Q: What does TM give for tetragonal Ca2Cu3AlSn4 (P-4m2, #115) (with the lattice vectors of Ca2Cu3AlGe4)?
A: The density of states within about 0.2 eV of the Fermi energy is 0.198 states/eV per atom.

Q: What does rSCAN give for cubic AlRu7 (Fm-3m, #225)?
A: The density of states within about 0.2 eV of the Fermi energy is 1.130 states/eV per atom.